DFT results

r2SCAN with HSE06 band edges gives Ho on the Y site in YZnPO (space group No. 166) (remark: 4f levels left out) an acceptor level (0/−1) above Ev of 1.99 eV and an acceptor level (0/−1) below Ec of 0.06 eV.
r2SCAN with HSE06 band edges predicts that Mg on Al's site in Ag2AlBSe4 (space group I-4) has an acceptor level (0/−1) above Ev of 0.21 eV and an acceptor level (0/−1) below Ec of 2.15 eV.
HSE06 predicts that the vacancy-H pair (Vac_Ti–H_i) in anatase TiO2 (space group No. 141) (remark: the host may rearrange around v_Ti–H_i(+1)) has a transition level (+1/−3) above Ev of 1.77 eV and a transition level (+1/−3) below Ec of 1.87 eV.
HSE06 predicts that Mg on the Ga site in GaTeCl (space group No. 58) (remark: further charges may be stable) has an acceptor level (0/−1) above Ev of 0.64 eV and an acceptor level (0/−1) below Ec of 2.39 eV.